r2SCAN meta-GGA gives Pb2FeAsO6 (Fm-3m) (at 5 GPa) a magnetic moment of 0.50 μB per atom.
HSE06@PBE predicts that Cs2TaNbO6 (No. 225) has a computed band gap of 3.27 eV.
DFT (PBEsol) gives IrWO5 (No. 38) a bulk modulus of 225 GPa.
DFT (PBE) gives WMoGeSi3 (No. 99) (+1.2% biaxial strain in the (001) plane) an energy relative to the unstrained cell of 5.420 meV/atom and a mean in-plane stress, positive in tension of 5.184 GPa.